Computed values

r²SCAN predicts that cubic RhWTaTi [F$\bar{4}$3m] has an electrical resistivity at 300 K of 15.0 μΩ·cm.
GGA-PBEsol gives tetragonal SnAg$_2$Mg [P4/mmm] an electrical resistivity at 300 K of 6.9 μΩ·cm.
r²SCAN predicts that tetragonal AlCu$_2$Mo [P4mm] has an electrical resistivity at 300 K of 15.3 μΩ·cm.
GGA-PBEsol gives tetragonal GaScY$_2$N [P4/mmm] an electrical resistivity at 300 K of 30.6 μΩ·cm.
GGA-PBEsol predicts that orthorhombic NiRuMo$_2$ [Pmmm] has an electrical resistivity at 300 K of 18.3 μΩ·cm.
r²SCAN predicts that tetragonal GaZr$_4$Si [I422] has an electrical resistivity at 300 K of 29.7 μΩ·cm.
GGA-PBEsol gives hexagonal ZnLi$_3$ [P6$_3$/mmc] an electrical resistivity at 300 K of 17.1 μΩ·cm.
GGA-PBEsol predicts that trigonal GaBNSb [P3m1] (+3.6% biaxial strain in the (0001) plane) has an electrical resistivity at 300 K of 59.4 μΩ·cm.
GGA-PBEsol predicts that cubic InIr$_2$Mg [Fm$\bar{3}$m] has an electrical resistivity at 300 K of 3.4 μΩ·cm.
r²SCAN gives MoRhAl [I4mm] an electrical resistivity at 300 K of 33.0 μΩ·cm.
r²SCAN predicts that cubic Zn$_2$AgZr [Fm$\bar{3}$m] has an electrical resistivity at 300 K of 27.9 μΩ·cm.
GGA-PBEsol predicts that hexagonal InCu$_6$Li [P$\bar{6}$m2] has an electrical resistivity at 300 K of 5.2 μΩ·cm.